tetragonal ZnAu6Ge (#139) / r2SCAN meta-GGA / E_form 0.01 eV atom⁻¹